First-principles data

Formula; Space group; System; Method; Remark; Formation enthalpy [eV]
PdAu; R-3m, No. 166; neutral Au vacancy defect (Vac_Au), biaxial ε_∥ = +0.75% in (0001) ({111} in cubic indices), 32 atoms/cell, Pd-rich chemical potentials; GGA-PBEsol; doubtful; 1.31
La4MgOS6; P63mc; neutral Mg-on-La antisite (10-fold site), 24-atom cell, from the pure elements; rev-vdW-DF2; doubtful: it includes the strain energy of another functional's geometry; 4.34
HfZrSi2O8; I-4m2; neutral Si vacancy (site 2 of 2), 36-atom cell, from the pure elements; GGA-PBE; -; 14.58
ordered GaP0.5Sb0.5; R3m, No. 160; neutral antisite Sb on the P sublattice (Sb_P), 28-atom simulation cell, with respect to the elemental phases; DFT-LDA; doubtful: it includes the strain energy of another functional's geometry; -0.07
Al3P2As; P1, No. 1; neutral Al interstitial (Al_i), 24-atom simulation cell, with respect to the elemental phases; WC; doubtful: it includes the strain energy of another functional's geometry; 3.17
NaLiNb2O6; R3; neutral Li interstitial, 40-atom cell, from the pure elements; MACE-MPA-0+D3(BJ) (machine-learned potential); -; -1.97
WMoAl10; P312; neutral W-on-Al antisite (site 4 of 5), 36-atom cell, from the pure elements; GGA-PBEsol; doubtful: it includes the strain energy of another functional's geometry; 1.05
Mg2ZnO3; P-3m1, No. 164; neutral H at an interstitial site (H_i), 48-atom simulation cell, with respect to the elemental phases; r2SCAN+D3(BJ); doubtful: it includes the strain energy of another functional's geometry; 3.37
romarchite (tin monoxide); -; neutral O vacancy defect (Vac_O), -0.75% biaxial (001) strain, 32-atom supercell, O-rich conditions; DFT-LDA; doubtful: it includes the strain energy of another functional's geometry; 4.16
costibite CoSbS; Pmn21; neutral S-on-Sb antisite, 24-atom cell, from the pure elements; rev-vdW-DF2; doubtful: it includes the strain energy of another functional's geometry; -0.10
ordered Cd0.5Zn0.5S; P63mc, No. 186; neutral antisite Cd on the Zn sublattice (Cd_Zn), 32-atom simulation cell, with respect to the elemental phases; PET-MAD-S 1.6 (machine-learned potential); -; 0.31
In3GaTe2Se2; P3m1, No. 156; neutral In vacancy defect (Vac_In) (site 1 of 3), 32-atom simulation cell, with respect to the elemental phases; PBE+D3(BJ); -; 2.33
PbTi3O8; Cmmm, No. 65; neutral Ti vacancy defect (Vac_Ti) (site 1 of 2), 24-atom simulation cell, with respect to the elemental phases; r2SCAN meta-GGA; -; 15.96
PtPdSi2; P21/m, No. 11; neutral Pd vacancy defect (Vac_Pd), 32-atom simulation cell, with respect to the elemental phases; rev-vdW-DF2; -; 1.65
InAl5N6; Cm, No. 8; neutral Al vacancy defect (Vac_Al) (site 4 of 5), 36-atom simulation cell, with respect to the elemental phases; r2SCAN meta-GGA; -; 9.23
Mg3CdZn4O8; Pm, No. 6; neutral Mg vacancy defect (Vac_Mg) (site 2 of 3), 32-atom simulation cell, with respect to the elemental phases; GGA-PBE; -; 7.95
ordered Al0.5Ga0.5F3; R-3, No. 148; neutral F interstitial (F_i), 32-atom simulation cell, with respect to the elemental phases; GGA-PBE; -; 1.59
InAlAsSb; P3m1; neutral As vacancy, 36-atom cell, from the pure elements; DFT-LDA; doubtful; 2.06
In2GaPAs2; P3m1, No. 156; neutral antisite Ga on the In sublattice (Ga_In) (next to 4 As), 24-atom simulation cell, with respect to the elemental phases; DFT-LDA; doubtful: it includes the strain energy of another functional's geometry; 0.04
Bi2InSbTe6; -; neutral Te vacancy defect (Vac_Te) (next to 1 Bi and 2 Sb) in a sheet, 20-atom simulation cell, with respect to the elemental phases; PBEsol+D3(BJ); doubtful: it includes the strain energy of another functional's geometry; 1.34
Sc3InGaN5; Cm, No. 8; neutral N interstitial (N_i), 30-atom simulation cell, with respect to the elemental phases; DFT-LDA; doubtful: it includes the strain energy of another functional's geometry; 1.85
KZnBi; P4/nmm, No. 129; neutral Zn vacancy defect (Vac_Zn), 24-atom simulation cell, with respect to the elemental phases; PET-OMAD-S (machine-learned potential); -; 0.77
ordered Sn0.125Si0.375Ge0.5; R3m, No. 160; neutral Ge vacancy defect (Vac_Ge) (site 3 of 4), 32-atom simulation cell, with respect to the elemental phases; GGA-PBE; -; 1.39
pyrite-type silicon diphosphide; -; neutral P vacancy defect (Vac_P), 24-atom cell, P-rich growth conditions; PBEsol+D3(BJ); doubtful: it includes the strain energy of another functional's geometry; 2.42
ordered Zr0.5Ti0.5Si2; F222, No. 22; neutral C at an interstitial site (C_i), 36-atom simulation cell, with respect to the elemental phases; r2SCAN meta-GGA; -; 1.69
HfZrGe2O8; C2, No. 5; neutral F at an interstitial site (F_i), 24-atom simulation cell, with respect to the elemental phases; r2SCAN meta-GGA; -; 1.63
Hf3ZrC2N2; I4/mmm; neutral Hf vacancy (next to 2 C and 4 N), 32-atom cell, from the pure elements; GGA-PBEsol; -; 5.26
ordered MgS0.875Se0.125; P3m1, No. 156; neutral Mg vacancy defect (Vac_Mg) (site 7 of 8), 48-atom simulation cell, with respect to the elemental phases; PET-OMat-S (machine-learned potential); -; 5.46
PdNiSi2; P21/m, No. 11; neutral Ni vacancy defect (Vac_Ni), 32-atom simulation cell, with respect to the elemental phases; GGA-PBE; -; 1.76
HfSiO4; Cmmm; neutral Si vacancy, 24-atom cell, from the pure elements; MACE-MPA-0 (machine-learned potential); -; 11.92
Ba3CaF4Cl4; I4mm; neutral Ba vacancy (site 1 of 2), 24-atom cell, from the pure elements; r2SCAN meta-GGA; -; 10.21
ZrSSe; Imma, No. 74; neutral S vacancy defect (Vac_S), 24-atom simulation cell, with respect to the elemental phases; GGA-PBE; -; 2.75